Simulation summary

Within PBE, Sr$_{2}$SnTiO$_{6}$ (strontium tin titanium oxide) in P4mm is found to have a ΔE$_{f}$ of -2.67 eV/atom.
Within PBEsol, Cd4SeSTe2 in #10 is found to have a ΔE$_{f}$ of -0.36 eV/atom.
Within PBE+U, Ag$_{2}$CoCrF$_{7}$ (silver cobalt chromium fluoride) in Imma is found to have a ΔE$_{f}$ of -2.21 eV/atom.
Ti2GeO6 in C2 was studied in PBEsol, where its ΔE$_{f}$ equals -2.59 eV/atom.
Within MACE-MPA-0 (machine-learned potential), an isolated sheet of ZrSnO$_{4}$ (zirconium tin oxide) is found to have a ΔE$_{f}$ of -2.46 eV/atom.
Within PBE, Mn$_{2}$Hg$_{2}$S$_{3}$Se in R3m (remark: not the ground state) is found to have a ΔE$_{f}$ of -0.32 eV/atom.
Ga5P4As in R3m was studied in r²SCAN (remark: doubtful: it includes the strain energy of another functional's geometry), where its ΔE$_{f}$ equals -0.50 eV/atom.
Within LDA, FeI2 in P-3m1 (remark: doubtful: it includes the strain energy of another functional's geometry) is found to have a ΔE$_{f}$ of -0.32 eV/atom. As measured, it has a formation enthalpy of -27 kcal/mol (298 K).
Within PBE, TiZr$_{5}$N$_{6}$ (titanium zirconium nitride) in C2/m is found to have a ΔE$_{f}$ of -1.73 eV/atom.
Within SevenNet-l3i5 (machine-learned potential), Si$_{2}$GeO$_{6}$ in C222 is found to have a ΔE$_{f}$ of -2.37 eV/atom.
Within r2SCAN+D4, Ga$_{3}$AlAs$_{3}$P in Amm2 is found to have a ΔE$_{f}$ of -0.49 eV/atom.
Within PBE, HoFe4Al8 in I4/mmm is found to have a ΔE$_{f}$ of -0.43 eV/atom.
BiP in F-43m was studied in MACE-MPA-0 (machine-learned potential), where its ΔE$_{f}$ equals 0.30 eV/atom.
Within PBE, Sr2PbSnO6 in P4/mmm (remark: doubtful: it includes the strain energy of another functional's geometry) is found to have a ΔE$_{f}$ of -1.81 eV/atom.
LuZn$_{3}$PAs$_{2}$ in P-6m2 was studied in PBE (remark: doubtful: it includes the strain energy of another functional's geometry), where its ΔE$_{f}$ equals -0.36 eV/atom.
Sc$_{4}$InBN$_{6}$ in Cm was studied in TPSS (remark: doubtful: it includes the strain energy of another functional's geometry), where its ΔE$_{f}$ equals -1.12 eV/atom.
FeCoPdCu intermetallic in Pmmm was studied in SevenNet-l3i5 (machine-learned potential) (remark: doubtful: it relaxed to a cell whose proportions differ from the given one's by over 8%), where its ΔE$_{f}$ equals 0.00 eV/atom.
Within PET-OMat-S (machine-learned potential), TaP (tantalum phosphide) in Fm-3m is found to have a ΔE$_{f}$ of -0.41 eV/atom.
Within PBEsol, Hf$_{3}$SnO$_{8}$ (hafnium tin oxide) in Pmm2 is found to have a ΔE$_{f}$ of -3.04 eV/atom.
Within LDA, TaSiC2 in P63mc (remark: doubtful: it includes the strain energy of another functional's geometry) is found to have a ΔE$_{f}$ of 0.11 eV/atom.
Ti$_{4}$V$_{4}$CN$_{7}$ in Amm2 was studied in BLYP (remark: doubtful: it includes the strain energy of another functional's geometry), where its ΔE$_{f}$ equals -1.19 eV/atom.
Within LDA, In$_{2}$Ga$_{5}$As$_{2}$Sb$_{5}$ in Cm (remark: doubtful: it includes the strain energy of another functional's geometry) is found to have a ΔE$_{f}$ of -0.14 eV/atom.
Within PET-OMat-S (machine-learned potential), WMo intermetallic in P2$_{1}$/m is found to have a ΔE$_{f}$ of -0.01 eV/atom.
Within PW91, SnWO$_{5}$ (tin tungsten oxide) in I4mm is found to have a ΔE$_{f}$ of -1.65 eV/atom.